{"formula": "adsorbate-free Cu(111)", "case": "C atom (bonded to 3 H and C; one of 2 alike) of intact adsorbed AlMe2(OiPr), adsorbate coverage of 0.67 per nm²", "xc": "r2SCAN+rVV10", "minimum bond distance r_min(C–H) [Å]": 1.09, "longest C-H bond distance [Å]": 1.10, "length of the C–C bond [Å]": 1.51, "z coordinate relative to the highest non-hydrogen atom of the slab without adsorbate [Å]": 3.2}
{"formula": "adsorbate-free Co(0001)", "case": "C atom (bonded to H, 2 C and Co; one of 5 alike) of intact adsorbed CoCp(CO)2, adsorbate coverage of 1.19 per nm²", "xc": "r2SCAN ΔSCF on r2SCAN+rVV10 geometries", "remark": "its lab check passed, but had no case like this", "C 1s core-level binding energy relative to E_F (calibrated against one experimental peak) [eV]": 284.41}
{"formula": "4H-SiC", "sg": "P63mc", "case": "B on C's site next to Be on Si's site, 4H polytype, charge 0, spin 1/2, on the hexagonal site of Si and the quasi-cubic site of C, about Cs symmetry, nucleus: Si with 3 C at 1.87 to 1.90 Å and 1 B at 1.96 Å, 1.96 Å from the atom with the most spin, mean of 2 alike", "xc": "DD-PBE0 on HSE06 geometries", "remark": "this charge is never the stable one; probably depends on the cell's size", "spin-up minus spin-down electron count in the atom's Voronoi cell [electrons]": 0.027}
{"formula": "w-AlN", "case": "nearest-neighbor V_N–Ge_Al pair, overall spin moment 1 μB when the defect charge is -1, 0 μB when it is -2, metastable arrangement when it is -1", "xc": "r2SCAN", "remark": "one charge is never the lowest (negative U); from an extrapolated curve; such barriers missed their lab check, and real ones can be far lower", "classical hole trapping barrier from configuration-coordinate potential energy curves, defect charge -2 before capture [eV]": 2.27}
{"formula": "amorphous SiO2 with an areal fluorine density of 4.1 atoms/nm²", "case": "etch step (*O)3SiF + CH3F(g) → (*O)2SiF2 + *OCH3 (CH3F breaking the Si-O back bond), at the Si atom initially bonded to one F (1.56 Å) and three O (1.61, 1.62, 1.64 Å), 1.61 Å bond cleaved, 1.45 nm² surface cell", "xc": "HSE06-D3(BJ)//r2SCAN+rVV10", "remark": "one edge is a state of the slab's back; one patch of a glass that a learned potential made; one site of one small amorphous model; the surface is metastable, as it has a lower form", "calculated energy gap E_g of the thin slab with its surface states prior to the reaction [eV]": 7.63, "slab HOMO energy vs. vacuum before the reaction step [eV]": -9.82, "vacuum-referenced lowest unoccupied eigenvalue of the slab prior to the step [eV]": -2.19}
{"formula": "amorphous Ga-Zn oxide (Ga:Zn = 2:1)", "case": "Zn atom (bonded to 4 O and 1 H; to 3 O without the defect; 2.07 Å from the defect) at an O vacancy holding one H (charge +1; as H on metal; the missing O was bonded to 2 Ga and 1 Zn; nearest metals Ga at 2.1 Å, Zn at 2.4 Å, Ga at 2.5 Å, Ga at 2.6 Å and Zn at 3.2 Å)", "xc": "r2SCAN", "remark": "not checked against measurements; a learned potential made the glass; without the cell's charged background, about 0.2 eV higher per unit of positive charge; with the core hole its sign may differ", "initial-state Zn 1s core-level shift (CLS) from the mean Zn binding energy in the defect-free film [eV]": 0.67, "Zn 1s BE shift (initial state only, same atom, defective minus pristine) [eV]": 0.00}
{"formula": "the transition state of the gas-phase reaction MoH2Cp2 + Si(OCH3)(OSiH3)3 → MoH2(CH3O)Cp + Si(OSiH3)3(cyclo[CHCHCHCHCH])", "case": "singlet path; second reactant: a molecular model of a methoxy group; surface modeled: silica", "xc": "ωB97X-D3(BJ)", "r(Si–C) for the bond being formed [Å]": 2.23, "MBO of the forming Si–C bond": 0.48}
{"formula": "the first transition state in the aqueous cleavage of the Hf-O bond of Hf(OSiH3)2(OH)-OSiH3 (a cluster model of a silicate of Hf) by HCl", "case": "3 further explicit waters, etchant at 1 mol/L, its parts already together, a path on which the metal first binds the new group; at this point: Hf-Cl forms", "xc": "ωB97M-V/SMD//B3LYP-D4", "Hf-O WBO (bond to leaving group)": 0.77, "central Hf atomic charge (IAO) [e]": 1.70, "net atomic charge of the leaving O from IAO population analysis [e]": -0.95, "Hf-Cl Wiberg bond order (forming bond)": 0.14}
{"formula": "(0001) face of beta-Si3N4 bearing 6.0 NH2 and 6.0 NH species per square nanometre", "case": "O atom (in Cl2OV; bonded to V) of the adsorbed product of the step N-H* + VOCl3 → N-VOCl2* + HCl, adsorbate coverage of 0.67 per nm²", "xc": "r2SCAN ΔSCF on r2SCAN+rVV10 geometries", "remark": "its lab check passed, but had no case like this; the product may have lower forms; less sure, as electrons probably drifted into a level that the hole pulls down", "O 1s binding energy (referenced to the vacuum level of the adsorbate-free surface, calibrated to one measured line) [eV]": 535.02}
{"formula": "missing O atom near the interface of an Al2SiO5 film on GaN(0001)", "case": "2.4 Å into the amorphous Al2SiO5 from interface 1, the Ga face, (0001), of GaN against Al2SiO5, total charge 0, reaction: Si-Si + H2 → Si-H + H-Si", "xc": "HISS", "remark": "one path at one site in one model; the reactants have a lower arrangement; not checked against measurements", "forward activation energy [eV]": 0.78, "ΔE = E_final − E_initial [eV]": -2.27}
{"formula": "a-In-Ga-O (cation ratio In:Ga = 2:1)", "case": "O atom (neighbours Ga at 1.88 Å (which has 5 O), Ga at 1.98 Å (6 O), In at 2.18 Å (5 O), In at 2.50 Å (4 O); 2.75 Å from the defect) at an O vacancy (charge 0; the missing O was bonded to 4 In; nearest metals In at 1.6 Å, In at 2.2 Å, In at 2.2 Å, In at 2.6 Å and In at 3.6 Å), smeared by 1 eV, energy axis anchored to the peak position measured for ZnO", "xc": "r2SCAN with half a core hole", "remark": "not checked against measurements; a learned potential made the glass", "σ_peak (O K-edge absorption, 1st of 2 peaks) [Mb]": 1.05, "O K-edge XAS peak cross-section (peak 2 of 2) [Mb]": 0.97}
{"formula": "SiHN(CH3)2* → SiN(CH3)2* + H* on Si/Ti-terminated Ti5Si3(0001)", "xc": "optB88-vdW//rev-vdW-DF2", "remark": "the same calculation in rev-vdW-DF2 missed its lab check; the program warned about an electronic state; the barrier may be too low, as DFT didn't follow the whole path", "forward activation barrier from the adsorbed reactant [eV]": 0.74}
{"formula": "a 3-atom Ru cluster on fluorinated α-Al2O3(0001), with 15.3 bridging F per nm²", "case": "lowest form found, unreacted with the surface", "xc": "rev-vdW-DF2", "remark": "the same calculation in r2SCAN+rVV10 missed its lab check; a lower structure may have been missed", "energy gain per atom on clustering of isolated adatoms (positive if clustering is favorable) [eV]": 2.63, "energy to remove one atom from the cluster as an isolated adatom [eV]": 3.96, "energy per atom above the bulk-metal reference [eV]": 4.40, "binding energy per atom relative to free atoms (positive = bound) [eV]": 2.76}
{"formula": "step Mo(N(CH3)2)4(NH2)* -> Mo(N(CH3)2)4* + NH2* on the Mo/N-terminated β-Mo2N(001) slab", "xc": "harmonic transition-state theory on rev-vdW-DF2", "remark": "this method missed its lab check on barriers", "log10 of the forward rate constant in s⁻¹ at 200 °C": 4.0, "log10 of the forward rate constant in s⁻¹ at 300 °C": 5.6, "log10 of the forward rate constant in s⁻¹ at 400 °C": 6.8, "log10 of the reverse rate coefficient in s⁻¹ per surface site at 300 °C, for unit coverages of the reacting species": 5.9}
{"formula": "the reaction CH3CH2OH* → CH2CH2OH* + H* on Ir(111) precovered with 7.8 Cl per nm²", "case": "1.03 nm² cell", "xc": "harmonic transition-state theory on rev-vdW-DF2", "remark": "this method missed its lab check on clean surfaces' barriers; the layer rearranges into a higher form than its reference, and a lower one may exist; the barrier may be too high, as the path starts above the reactants' lowest state; the search may have missed a lower arrangement of the layer", "log10 of the forward rate constant in s⁻¹ at 200 °C": -1.8, "log10 of the forward rate constant in s⁻¹ at 300 °C": 0.5, "log10 of the forward rate constant in s⁻¹ at 400 °C": 2.1, "log10 of the reverse rate coefficient in s⁻¹ per surface site at 300 °C, for unit coverages of the reacting species": 9.3}
{"formula": "Si(100)(2×1) with 0.5 ML OH and 0.5 ML H paired on each dimer, with OH confined to one side of the row", "case": "N atom (in a molecule with no bond to the surface; bonded to 2 C) of intact adsorbed 1,2,4-triazole, adsorbate coverage of 0.85 per nm²", "xc": "r2SCAN ΔSCF on r2SCAN+rVV10 geometries", "remark": "not checked against measurements; the surface is metastable, as it has a lower form", "core-level N 1s binding-energy shift (relative to N bonded to 2 C in gaseous triazole) [eV]": -1.25, "initial-state part of the N 1s shift (relative to N bonded to 2 C in gaseous triazole) [eV]": 0.06, "final-state (screening) part of the N 1s shift (relative to N bonded to 2 C in gaseous triazole) [eV]": -1.31}
{"formula": "aqueous oxidation of the Ge-Ge bond of GeH3-GeH3 (a cluster model of germanium) by H2O2 with HCl", "case": "microsolvated by 3 additional waters, 1 M etchant with its components preassociated, oxidation in a single step", "xc": "ωB97M-V/C-PCM//B3LYP-D4", "remark": "this method missed its lab check; the change with temperature is unreliable; probably too high, as this functional overestimates saddles with a long O-O bond; ωB97M-V's barriers for Ge and SiGe are far above those from measured etch rates", "decadic logarithm of the Eyring–Polanyi rate per bond in s⁻¹ at 80 °C with the pre-formed etchant complex at 1 mol dm⁻³": -10.9}
{"formula": "Cu2Al3", "sg": "P-3m1", "case": "antisite disorder, long-range order parameter 0.00, where 1 is ordered and 0 random, atoms at rest, averaged over directions", "xc": "r2SCAN + Kubo-Greenwood on PBEsol geometries", "remark": "not checked against measurements; the lattice partly rebuilt itself on relaxing; a cell changed shape, which a film might not allow; not fully relaxed", "residual (zero-temperature) resistivity [μΩ-cm]": 58.0}
{"formula": "splitting of surface-bound CH2CHCHC into surface-bound CHCHCHC and one hydrogen adatom on the nickel/silicon-terminated (010) face of NiSi (b the shortest axis, c the longest)", "xc": "optB88-vdW//rev-vdW-DF2", "remark": "not checked against measurements; the surface itself rearranges", "Δ_rE for separately adsorbed species [eV]": -0.07}
{"formula": "(0001) face of ruthenium with 25% of its hcp hollows filled by oxygen in a 2×2 superstructure", "case": "surface Ru atom (bonded to O and 9 Ru, and to N of the adsorbate; 1.1 Å below the adsorbate-free surface's top heavy atom; one of 2 alike) beside intact adsorbed NH, adsorbate coverage of 0.99 per nm²", "xc": "PBEsol ΔSCF on r2SCAN+rVV10 geometries", "Ru 3d5/2 core-level binding energy relative to E_F (calibrated against one experimental peak) [eV]": 280.26, "binding energy offset of the ruthenium 3d5/2 photoemission peak from the substrate's own peak [eV]": 0.27}
{"formula": "free-standing (0001) La2O3 slab (hexagonal, P-3m1) comprising 4 cation layers", "case": "2×2 slab supercell, top and bottom each binding 1 NH3 per 53 Å² cell, (hkl) in the 3.9 × 3.9 × 6.1 Å setting", "xc": "r2SCAN+rVV10", "remark": "not checked against measurements", "interlayer relaxation between cation layers 1 and 2 relative to the bulk (numbered from the surface, averaged over both faces) [%]": 0.3, "interlayer relaxation between cation layers 2 and 3 relative to the bulk (numbered from the surface, averaged over both faces) [%]": 0.1}
{"formula": "a-In-Ga-O (cation ratio In:Ga = 1:5)", "case": "Ga atom (bonded to 4 O; to 5 O without the defect; 3.33 Å from the defect) at interstitial H (charge +1; as a hydroxyl; nearest metals Ga at 2.5 Å, In at 2.6 Å, Ga at 2.6 Å, Ga at 2.7 Å and In at 2.8 Å)", "xc": "HSE06 on r2SCAN geometries", "remark": "such values missed their lab check; a learned potential made the glass; the sign means little, as η is near 1", "⁷¹Ga NMR quadrupolar coupling parameter C_Q [MHz]": 21.6}
{"formula": "wurtzite GaN", "sg": "P63mc", "case": "Sc on Ga's site next to interstitial Be, charge +2, Cs symmetry", "xc": "PBEsol at r2SCAN's lattice", "average distance between the defect Be atom and 3 neighboring N atoms [Å]": 1.670}
{"formula": "HfO2", "sg": "Pca21, orthorhombic", "case": "nearest-neighbor Mg_Hf–F_O pair, charge 0, spin 1/2, on the O site with 3 Hf at a mean 2.10 Å, about C1 symmetry, nucleus: F with 2 Hf at 2.10 to 2.22 Å and 1 Mg at 2.33 Å, part of the defect, 3.06 Å from the atom with the most spin", "xc": "r2SCAN on HSE06 geometries", "remark": "this charge is never the stable one; the electron may be partly the host's own; in a test radical the isotropic part was over 25% off the all-electron value", "a_iso(¹⁹F) [MHz]": -2.35, "anisotropic hf coupling A_aniso of ¹⁹F (A∥ = A_iso + 2A_aniso) [MHz]": 3.69}